crystal  case  method  remark  ¹⁷O QCC (C_Q) [MHz]
amorphous indium gallium oxide with an atomic In:Ga ratio of 1:1  O atom (bonded to 3 Ga; 3.75 Å from the defect) at interstitial H (charge -1; as a hydroxyl; nearest metals Ga at 2.4 Å, Ga at 2.5 Å, Ga at 2.5 Å, Ga at 2.8 Å and In at 2.9 Å)  LAK on r2SCAN geometries  such values missed their lab check; a learned potential made the glass; it may ionize in a larger cell; metals trap two of the electrons, and in HSE06 such forms are almost never as stable as charge +1; includes a lasting rearrangement of the glass  4.31
amorphous indium zinc oxide with an atomic In:Zn ratio of 5:1  O atom (bonded to 3 In and 1 Zn at 2.08 to 2.35 Å), defect-free, quenched sample 2  HSE06 on r2SCAN geometries  such values missed their lab check; a learned potential made the glass; the sign means little, as η is near 1  2.40
amorphous 1:4:1 indium-gallium-zinc oxide  O atom (bonded to 1 In and 2 Ga; 2.72 Å from the defect) at an O vacancy (charge 0; the missing O was bonded to 1 In and 2 Ga; nearest metals In at 1.1 Å, Ga at 1.5 Å, Ga at 3.2 Å, Ga at 3.3 Å and Ga at 3.4 Å)  LAK on r2SCAN geometries  such values missed their lab check; a learned potential made the glass; includes a lasting rearrangement of the glass  5.47
amorphous InGaZnO4 of low density (4.75 g/cm³)  O atom (bonded to 2 In and 2 Zn; 2.84 Å from the defect) at an O vacancy holding two H (charge +2; as one H on metal and a hydroxyl; the missing O was bonded to 1 In and 3 Zn; nearest metals Zn at 1.9 Å, In at 1.9 Å, Zn at 2.0 Å, Zn at 3.1 Å and Zn at 3.2 Å)  LAK on r2SCAN geometries  such values missed their lab check; a learned potential made the glass  1.96